{"compound": "Ta3TiMn8In4", "space_group": "Pm-3m", "method": "PET-OMat-S (machine-learned potential)", "formation energy from the elements [eV atom⁻¹]": 0.03}
{"compound": "Ir2ZnGe", "space_group": "Fm-3m", "method": "RPA@PBEsol", "remark": "doubtful: it includes the strain energy of another functional's geometry", "formation energy from the elements [eV atom⁻¹]": -0.18}